According to r²SCAN+rVV10, an N atom (bonded to 2 H and N, and to Ti of the surface; one of 2 alike) of intact adsorbed N2H4 on hydroxylated anatase TiO2(001) surface (4.7 terminal OH/nm²) (θ = 0.78 nm⁻²) (remark: the real surface's full reconstruction is left out) has an internuclear distance of the nitrogen-hydrogen bond of 1.02 angstrom, a length of the N–N bond of 1.43 angstrom, a N–Ti bond length to the surface of 2.39 angstrom and a height relative to the topmost heavy atom of the surface before adsorption of 0.4 angstrom.